Computed values

Compound, Space group, Case, Theory, Remark, Surface formation energy [J m-2]
Sc₃Ir₂Zn(110) surface, #123, 6.7 Å film, PET-OMAD-S (machine-learned potential), -, 1.62
Sc₄RuCu₂Ga(101̄0) surface, #166, 6.6 Å film, PBEsol, -, 1.75
Ce₂Pd₂Cd(100) surface, #127, 11.5 Å film, PBEsol, -, 1.40
perovskite SrHfS₃(100) surface, -, 7.0 Å film, r2SCAN, -, 0.63
CrBO₄(100) surface, #82, 4.6 Å film, PBEsol, -, 0.49
K2NaRhF6, Fm-3m, "(110) surface, 8.9 Å film", PET-OMat-S+D3(BJ) (machine-learned potential), -, 0.63
ordered Cs₀.₅Li₀.₅Cl(001) surface, #129, 9.4 Å film, PBEsol+D3, doubtful: it includes the strain energy of another functional's geometry, 0.21
Bi₂SbTe(101̄0) surface, #166, 8.0 Å film, PBEsol, -, 0.38
MoRuIrO₆(112̄0) surface, #156, 6.9 Å film, r2SCAN, doubtful, 1.48
ordered Mg₁.₅Zn₀.₅Au(101) surface, #123, 9.4 Å film, PBEsol, -, 1.16
ReCr2O6, P42/mnm, "(100) surface, 6.7 Å film", PBEsol, -, 1.47
rock-salt ZrN(001) surface, -, 15.9 Å film, PBEsol, -, 1.62
VNi(110) surface, #129, 10.4 Å film, PET-OMat-S (machine-learned potential), -, 2.50
V₃Cr₃Ge₂(101̄0) surface, #155, 3.8 Å film, HSEsol, doubtful: it includes the strain energy of another functional's geometry, 2.78
ordered Hf₂.₅Ti₀.₅Rh₂(110) surface, #123, 9.2 Å film, HSE06, doubtful: it includes the strain energy of another functional's geometry, 1.58
TiNiGeSi(100) surface, #31, 7.7 Å film, r2SCAN, -, 1.24
TiRuAgAl(100) surface, #119, 7.5 Å film, r²SCAN+rVV10, -, 1.88
NaMg2InSe4, I-42m, "(100) surface, 6.2 Å film", HSE06, -, 0.56
Y2ZnGa3, P3m1, "(11-20) surface, 4.3 Å film", r2SCAN, -, 1.30
Mg₂Pd₃Sn(101̄0) surface, #164, 3.9 Å film, PBEsol, -, 1.27
MgGa(110) surface, #63, 11.0 Å film, optB86b-vdW, doubtful: it includes the strain energy of another functional's geometry, 0.86
BaPtGa(001) surface, #198, 6.8 Å film, HSE06, doubtful: it includes the strain energy of another functional's geometry, 0.77
AlGeP(112̄0) surface, #156, 5.9 Å film, PET-OMAD-S+D3(BJ) (machine-learned potential), -, 1.30
Zr₂Si(101̄0) surface, #189, 12.7 Å film, HSEsol, doubtful: it includes the strain energy of another functional's geometry, 2.25